First-principles data

r2SCAN meta-GGA run on H interstitial near the Si3N4/GaN(1-100) interface, 4.6 Å from interface 2 in a-Si3N4, bonded to 1 N for q = +1 and to 1 Si for q = -1 (remark: one site in one model; one charge is only metastable; the same calculation in HSE06 missed its lab check) finished: Et − Ev (+1/0), GaN = 5.31 eV, Et − Ev (+1/-1), GaN = 3.20 eV
HISS run on O vacancy with 2 N in place of 2 O beside it near the interface of Al2O3 on GaN(0001), 0.8 Å into amorphous Al2O3 from interface 1 (Ga face, (0001), of GaN) (remark: one site in one model; one charge is only metastable; the defect moves or rebonds away from this site; includes a wider rearrangement of the stack; its depth differs with its charge; the same calculation in HSE06 missed its lab check) finished: Et − Ev (0/-1), GaN = 5.97 eV, Et − Ev (0/-2), GaN = 4.53 eV
r2SCAN meta-GGA run on O vacancy plus H close to the interface between SiO2 and a polar face of GaN, 5.8 Å into amorphous SiO2 from interface 1 (Ga face, (0001), of GaN) (remark: one site in one model; a metastable level in HSE06; the same calculation in HSE06 missed its lab check) finished: Et − Ev (0/-1), GaN = 2.18 eV
HISS run on Ga vacancy near the interface of coherently strained Al0.5Ga0.5N on GaN(0001), 4.2 Å deep in GaN from interface 2, the N-polar (000-1) face of GaN in contact with Al0.5Ga0.5N, 4-fold N coordinated (remark: one site in one model; a metastable level in HSE06; the defect moves or rebonds away from this site; a broken-symmetry spin state; the same calculation in HSE06 missed its lab check) finished: Et − Ev (+2/+1), GaN = 0.31 eV
r2SCAN meta-GGA run on Ga vacancy near the interface between HfO2 and GaN(0001), interface 1: Ga-polar GaN(0001) against HfO2, site 6.1 Å into GaN with 4 N neighbours (remark: one site in one model; a metastable level in HSE06; the defect moves or rebonds away from this site; the same calculation in HSE06 missed its lab check) finished: Et − Ev (+3/+2), GaN = 0.42 eV
r2SCAN meta-GGA run on Ga vacancy near the interface of coherently strained Al0.25Ga0.75N on GaN(0001), 4.2 Å deep in GaN from interface 2, the N-polar (000-1) face of GaN in contact with Al0.25Ga0.75N, 4-fold N coordinated (remark: one site in one model; the defect moves or rebonds away from this site; includes a wider rearrangement of the stack; the same calculation in HSE06 missed its lab check) finished: Et − Ev (+3/0), GaN = 0.12 eV
HSE06 hybrid DFT run on a Ga vacancy with added 2 H near the interface of Al2SiO5 on GaN(0001), 3.5 Å into the GaN from interface 1, the Ga face, (0001), of GaN against Al2SiO5 (remark: one site in one model; a metastable level; this method missed its lab check) finished: Et − Ev (0/-1), GaN = 1.30 eV